1. V<sub>2</sub>CAs MAX phase: r²SCAN mass density 6.66 g/cc, formation energy with respect to competing phases 14 meV atom⁻¹, atomization energy per atom 5.56 eV/atom, Fermi-level density of states 0.59 per eV per atom; vs observed: density = 6.63 g/cm³ (theoretical density from lattice parameters)
2. Zr<sub>2</sub>PtSi<sub>2</sub> in #71: r²SCAN mass density 8.51 g/cc, formation energy with respect to competing phases 34 meV atom⁻¹, atomization energy per atom 6.38 eV/atom, Fermi-level density of states 0.48 per eV per atom
3. CaCoIO<sub>6</sub> in #149: r²SCAN mass density 4.89 g/cc, formation energy with respect to competing phases -61 meV atom⁻¹, atomization energy per atom 4.20 eV/atom
4. BaY<sub>2</sub>F<sub>8</sub> in #12: r²SCAN mass density 5.04 g/cc, formation energy with respect to competing phases -6 meV atom⁻¹, atomization energy per atom 6.01 eV/atom; vs observed: density = 5.08 g/cm³
5. beta-Nb<sub>2</sub>C: r²SCAN mass density 7.80 g/cc, formation energy with respect to competing phases 21 meV atom⁻¹, atomization energy per atom 7.40 eV/atom, Fermi-level density of states 0.37 per eV per atom; vs observed: Nb2C (hexagonal, P63/mmc): cohesive energy = 8.1 eV per atom (atomization energy from thermochemical data at 298 K); Nb2C (phase not stated): density = 7.8 g/cm³
6. Ta<sub>2</sub>S in #129: vdW-DF3-opt2 mass density 13.00 g/cc, formation energy with respect to competing phases 38 meV atom⁻¹, Fermi-level density of states 0.64 per eV per atom
7. NdOSe in Cmce: r²SCAN+rVV10 mass density 6.71 g/cc, formation energy with respect to competing phases 32 meV atom⁻¹
8. La<sub>2</sub>IrCu<sub>3</sub> in #69: r²SCAN mass density 8.77 g/cc, formation energy with respect to competing phases 35 meV atom⁻¹, atomization energy per atom 4.79 eV/atom, Fermi-level density of states 0.57 per eV per atom
9. ZnInCl<sub>3</sub> in #1: r²SCAN mass density 3.36 g/cc, formation energy with respect to competing phases 6 meV atom⁻¹, atomization energy per atom 2.77 eV/atom
10. FeB-type YNi in Pnma, no spin: r²SCAN mass density 6.10 g/cc, Fermi-level density of states 0.696 per eV per atom
11. Sc<sub>2</sub>AlN in #15: r²SCAN mass density 3.37 g/cc, formation energy with respect to competing phases 117 meV atom⁻¹, atomization energy per atom 5.35 eV/atom, Fermi-level density of states 0.33 per eV per atom
12. ω-WB<sub>2</sub>: r²SCAN mass density 12.46 g/cc, formation energy with respect to competing phases 37 meV atom⁻¹, atomization energy per atom 7.10 eV/atom, Fermi-level density of states 0.25 per eV per atom; vs observed: WB2 (hexagonal): density = 12.75 g/cm³
13. MnCo<sub>5</sub>Ga<sub>2</sub> in #139: r²SCAN mass density 8.75 g/cc, formation energy with respect to competing phases 28 meV atom⁻¹, atomization energy per atom 4.19 eV/atom, Fermi-level density of states 0.27 per eV per atom
14. KTlPb in #74: r²SCAN mass density 7.24 g/cc, formation energy with respect to competing phases 66 meV atom⁻¹, atomization energy per atom 2.10 eV/atom, Fermi-level density of states 0.48 per eV per atom
15. Cu<sub>2</sub>InGaO<sub>4</sub> in #164: r²SCAN mass density 6.36 g/cc, formation energy with respect to competing phases 66 meV atom⁻¹, atomization energy per atom 4.41 eV/atom
16. Sc<sub>4</sub>SiTe<sub>3</sub> in #221: r²SCAN+rVV10 mass density 5.12 g/cc, formation energy with respect to competing phases 101 meV atom⁻¹, atomization energy per atom 4.80 eV/atom, Fermi-level density of states 0.42 per eV per atom
17. Mg<sub>5</sub>O<sub>2</sub>(AsO<sub>4</sub>)<sub>2</sub> in #2, spin polarisation off: r²SCAN+U mass density 3.57 g/cc
18. WMo2MnB4 in Imm2: r²SCAN mass density 9.90 g/cc, formation energy with respect to competing phases 10 meV atom⁻¹, atomization energy per atom 6.37 eV/atom, Fermi-level density of states 0.31 per eV per atom
19. Tm<sub>3</sub>Cu<sub>4</sub>Ge<sub>4</sub> in #71: r²SCAN mass density 9.41 g/cc, formation energy with respect to competing phases -35 meV atom⁻¹, Fermi-level density of states 0.19 per eV per atom
20. TmPt<sub>7</sub>Sb<sub>2</sub> in #139: r²SCAN mass density 16.13 g/cc, formation energy with respect to competing phases 12 meV atom⁻¹, Fermi-level density of states 0.27 per eV per atom
21. BaRu4Sb12 in Im-3: r²SCAN mass density 8.04 g/cc, formation energy with respect to competing phases -25 meV atom⁻¹, atomization energy per atom 3.77 eV/atom, Fermi-level density of states 0.38 per eV per atom
22. ZrCu<sub>8</sub>In<sub>3</sub> in #160: r²SCAN+rVV10 mass density 9.06 g/cc, formation energy with respect to competing phases -8 meV atom⁻¹, atomization energy per atom 4.04 eV/atom, Fermi-level density of states 0.27 per eV per atom
23. double perovskite Ba<sub>2</sub>LuSbO<sub>6</sub>: r²SCAN mass density 7.57 g/cc, formation energy with respect to competing phases -120 meV atom⁻¹, atomization energy per atom 5.75 eV/atom
24. Cu<sub>2</sub>Te<sub>3</sub> in #12: rev-vdW-DF2 mass density 7.29 g/cc, formation energy with respect to competing phases 30 meV atom⁻¹, Fermi-level density of states 0.41 per eV per atom